Computed values

crystal & space group & system & theory & remark & result \\
\hline
Co4Mn3NiB4 & Amm2 & - & r2SCAN meta-GGA & doubtful & E_f -0.3 eV atom⁻¹ \\
NaTaSe2 & P-6m2 & - & DFT-LDA & - & average volume per atom 19 Å3/atom \\
MgPt2Ni & Cmmm & - & r²SCAN+rVV10 & - & average volume per atom 14 Å3/atom \\
cubic K2LiAlH6 & - & at 4.5 GPa & GW (G0W0@PBE) & - & theoretical Eg^dir 5.500 eV \\